Task: estimate the TASK result for the (001) surface plane of ordered Cd0.5Hg0.5Te [#62] (6.0 Å film).
Answer: E_vac − E_CBM 3.56 eV

Task: estimate the r2SCAN result for the (100) surface of Al2TeSe4 [I4/m] (11.2 Å film).
Answer: E_vac − E_CBM 4.89 eV

Q: What does HSE06 give for the (010) surface plane of Cs2SrZn2Se4 [#12] (8.5 Å film)?
A: The E_vac − E_CBM is 2.39 eV.

Q: What does r2SCAN give for the (100) surface plane of ordered In0.4Ga0.6As0.2Sb0.8 [#44] (4.4 Å film)?
A: The E_vac − E_CBM is 3.91 eV.